Simulation summary

compound; symmetry; case; theory; result; experimental value
monoclinic V₂PbSrO₈; No. 15; -; r2SCAN+U; ρ 4.52 g/cm3; -
Tl9BiTe6; I4/m; no spin; DFT-r2SCAN; "ρ 8.64 g/cm3; energy of cohesion 2.54 eV per atom"; -
hexagonal Pt₃Ti₂Lu₃; No. 193; -; DFT-r2SCAN; "ρ 12.72 g/cm3; energy relative to the most stable decomposition products 39 meV atom⁻¹; energy of cohesion 5.96 eV per atom; density of states at the Fermi level 0.79 per eV per atom"; -
tetragonal SnSr₂₃Si₈O₄₀; No. 75; -; DFT-r2SCAN; "ρ 4.77 g/cm3; energy relative to the most stable decomposition products 35 meV atom⁻¹; energy of cohesion 5.87 eV per atom"; -
rhombohedral Be₃CoTi₄; No. 166; -; DFT-r2SCAN; "ρ 4.47 g/cm3; energy relative to the most stable decomposition products 48 meV atom⁻¹; energy of cohesion 4.55 eV per atom; density of states at the Fermi level 0.74 per eV per atom"; -
In5N4; R3m; -; r2SCAN+rVV10; "ρ 6.92 g/cm3; energy relative to the most stable decomposition products 32 meV atom⁻¹; energy of cohesion 3.70 eV per atom; density of states at the Fermi level 0.06 per eV per atom"; -
monoclinic Nb₄CsO₁₀; No. 8; -; DFT-r2SCAN; "ρ 4.10 g/cm3; energy relative to the most stable decomposition products 60 meV atom⁻¹; energy of cohesion 6.44 eV per atom; density of states at the Fermi level 0.17 per eV per atom"; -
orthorhombic CoTh₃; No. 62; -; DFT-r2SCAN; "ρ 11.62 g/cm3; energy relative to the most stable decomposition products 20 meV atom⁻¹; energy of cohesion 5.71 eV per atom; density of states at the Fermi level 1.17 per eV per atom"; -
rhombohedral Au₃Ag₂₀Ba₄Cs₂; No. 160; -; r2SCAN+rVV10; "ρ 8.42 g/cm3; energy relative to the most stable decomposition products 58 meV atom⁻¹; energy of cohesion 3.08 eV per atom; density of states at the Fermi level 0.53 per eV per atom"; -
MgTe; P63/mmc; -; r2SCAN+rVV10; "ρ 4.85 g/cm3; energy relative to the most stable decomposition products 33 meV atom⁻¹; energy of cohesion 3.14 eV per atom"; "MgTe (phase not stated): cohesive energy 132 kcal/mol (four-coordinate structure); MgTe (wurtzite, P63mc): density 3.85 g/cm³"
monoclinic Mg₅Ca₃F₁₆; No. 15; -; r2SCAN+rVV10; "ρ 3.24 g/cm3; energy relative to the most stable decomposition products 18 meV atom⁻¹; energy of cohesion 5.26 eV per atom"; -
MnC4O5N; C2/c; -; r2SCAN+rVV10; "ρ 2.04 g/cm3; energy relative to the most stable decomposition products 560 meV atom⁻¹; energy of cohesion 5.48 eV per atom"; -
monoclinic MnNi₄O₆; No. 12; -; r2SCAN+U; ρ 6.04 g/cm3; -
α-silver metavanadate; No. 15; -; r2SCAN+U; "ρ 4.75 g/cm3; energy relative to the most stable decomposition products 7 meV atom⁻¹"; AgVO3 (orthorhombic): density 5200 kg/m³
triclinic LiCu₇Mo₃O₂₀Cl; No. 1; -; DFT-HSE06; ρ 4.20 g/cm3; -
Rb2CuNbTe4; C2; -; r2SCAN+rVV10; "ρ 4.83 g/cm3; energy relative to the most stable decomposition products 1 meV atom⁻¹; energy of cohesion 3.60 eV per atom"; -
tetragonal PtW₈Ta; No. 129; -; DFT-r2SCAN; "ρ 19.10 g/cm3; energy relative to the most stable decomposition products 24 meV atom⁻¹; energy of cohesion 7.86 eV per atom; density of states at the Fermi level 0.43 per eV per atom"; -
monoclinic ZrGa₂La₂SrN₆; No. 9; -; r2SCAN+rVV10; "ρ 6.35 g/cm3; energy relative to the most stable decomposition products 91 meV atom⁻¹; energy of cohesion 5.51 eV per atom"; -
hexagonal In₂Mo₂HfC₂; No. 194; -; DFT-r2SCAN; "ρ 9.67 g/cm3; energy relative to the most stable decomposition products 25 meV atom⁻¹; energy of cohesion 5.74 eV per atom; density of states at the Fermi level 0.45 per eV per atom"; -
hexagonal TaNaSe₂; No. 194; -; r2SCAN+rVV10; "ρ 7.55 g/cm3; energy relative to the most stable decomposition products -17 meV atom⁻¹; energy of cohesion 4.83 eV per atom"; -
orthorhombic SnGe₂; No. 63; -; DFT-r2SCAN; "ρ 5.50 g/cm3; energy of cohesion 3.62 eV per atom; density of states at the Fermi level 0.014 per eV per atom"; -
trigonal Hg₈Mg₉Br₁₈; No. 164; -; DFT-r2SCAN; "ρ 4.86 g/cm3; energy relative to the most stable decomposition products 50 meV atom⁻¹; energy of cohesion 2.50 eV per atom"; -
rhombohedral Al₄Cu₃PS₆; No. 146; -; DFT-r2SCAN; "ρ 3.32 g/cm3; energy relative to the most stable decomposition products -1 meV atom⁻¹; energy of cohesion 4.31 eV per atom"; -
monoclinic MnNiSi₂O₆; No. 14; -; r2SCAN+U; "ρ 4.11 g/cm3; energy relative to the most stable decomposition products -4 meV atom⁻¹"; -
orthorhombic Ti₂NdLiO₆; No. 26; -; DFT-r2SCAN; "ρ 5.07 g/cm3; energy relative to the most stable decomposition products 13 meV atom⁻¹"; -
orthorhombic TaSc₃O₇; No. 20; -; DFT-r2SCAN; "ρ 5.55 g/cm3; energy relative to the most stable decomposition products 95 meV atom⁻¹; energy of cohesion 7.19 eV per atom"; -
CsBe4As3; P4/mmm; -; r2SCAN+rVV10; "ρ 4.41 g/cm3; energy relative to the most stable decomposition products -38 meV atom⁻¹; energy of cohesion 3.55 eV per atom"; -
orthorhombic VTiO₄; No. 20; -; r2SCAN+U; "ρ 4.01 g/cm3; energy relative to the most stable decomposition products 30 meV atom⁻¹"; -
orthorhombic Au₂CdO₄; No. 70; -; DFT-r2SCAN; "ρ 8.84 g/cm3; energy of cohesion 3.17 eV per atom"; -
cubic dibarium nitride; No. 227; -; r2SCAN+rVV10; "ρ 4.80 g/cm3; energy of cohesion 3.67 eV per atom; density of states at the Fermi level 0.082 per eV per atom"; -
CdSiN2; Pna21; -; r2SCAN+rVV10; "ρ 5.94 g/cm3; energy relative to the most stable decomposition products -3 meV atom⁻¹; energy of cohesion 4.73 eV per atom"; -
Cu2HgSiSeS3; Cm; -; DFT-r2SCAN; "ρ 5.51 g/cm3; energy relative to the most stable decomposition products 30 meV atom⁻¹; energy of cohesion 3.49 eV per atom"; -